rock salt Zn0.67Mg0.33O with Al on 12.5% of the cation sites and compensating vacancies on 6.25% of the cation sites, stress-free, one quasi-random Zn23Mg16Al6O48 cell by r2SCAN+rVV10 -> volume/cation 18.49 Å^3
tetragonal (P42/nmc) ZrO2 with Zn on 6.25% of the cation sites and Mo on 6.25% of the cation sites, stress-free, one quasi-random Zr28Zn2Mo2O64 cell by r2SCAN+rVV10 (remark: the tetragonal cell is distorted, and is tetragonal only on average) -> volume/cation 33.72 Å^3
Y/P-codoped HfO₂ in the antipolar Pbca phase, 6.25 cation% Y and 6.25 cation% P, stress-free, one quasi-random Hf28Y2P2O64 cell by r2SCAN+rVV10 -> volume/cation 33.52 Å^3
tetragonal P42/nmc HfO₂ with N occupying 3.12% of anion sites and compensating V_O on 1.56% of O sites, clamped to the polar phase's (001) plane at 0% biaxial strain, in its own lowest orientation, Hf32O61N2 cell by r2SCAN+rVV10 (remark: the tetragonal cell is distorted, and is tetragonal only on average) -> volume/cation 33.25 Å^3, average in-plane stress (positive = tensile, negative = compressive) 0.4 GPa